Formula; Space group; Functional; Result
SrCaCd₂F₈; I4̄m2, No. 119; r²SCAN shifted to the HSE06 gap; "refractive index at long wavelengths 1.52; electronic permittivity 2.32; refractive index at 589 nm 1.53; birefringence at long wavelengths 0.001; birefringence at 589 nm 0.001; Abbe number 81"
K₄Pm₃AcO₈; R3̄m, No. 166; r²SCAN shifted to the HSE06 gap; "refractive index at long wavelengths 1.83; electronic permittivity 3.36; refractive index at 589 nm 1.87; birefringence at long wavelengths 0.086; birefringence at 589 nm 0.093; Abbe number 37"
ZnTeI; C2/m, No. 12; r²SCAN+rVV10 shifted to the HSE06 gap; "refractive index at long wavelengths 2.51; electronic permittivity 6.28; refractive index at 589 nm 2.73; birefringence at long wavelengths 0.434; birefringence at 589 nm 0.597; onset of direct absorption at 1 per μm 2.69 eV"
MgHgS₂; Pna2₁, No. 33; r²SCAN shifted to the HSE06 gap; "refractive index at long wavelengths 2.31; electronic permittivity 5.33; refractive index at 589 nm 2.50; birefringence at long wavelengths 0.021; birefringence at 589 nm 0.023; onset of direct absorption at 1 per μm 2.39 eV"
Rb₂B₂P₂O₉; P1̄, No. 2; r²SCAN shifted to the HSE06 gap; "refractive index at long wavelengths 1.58; electronic permittivity 2.48; refractive index at 589 nm 1.59; birefringence at long wavelengths 0.018; birefringence at 589 nm 0.019; Abbe number 91"
Rb₂K₂HgBi₂; R3̄m, No. 166; r²SCAN+rVV10 shifted to the HSE06 gap; "refractive index at long wavelengths 2.61; electronic permittivity 6.79; refractive index at 589 nm 3.96; birefringence at long wavelengths 0.893; birefringence at 589 nm 3.270; onset of direct absorption at 1 per μm 1.51 eV"
LiTcO2F4; P-421m; r²SCAN+rVV10 shifted to the HSE06 gap; "refractive index at long wavelengths 1.92; electronic permittivity 3.68; refractive index at 589 nm 1.98; birefringence at long wavelengths 0.029; birefringence at 589 nm 0.036; Abbe number 20"
Ni₂MnF₆; P3̄1m, No. 162; r²SCAN+U shifted to the HSE06 gap; "refractive index at long wavelengths 1.55; electronic permittivity 2.39; refractive index at 589 nm 1.56; birefringence at long wavelengths 0.018; birefringence at 589 nm 0.019; Abbe number 56"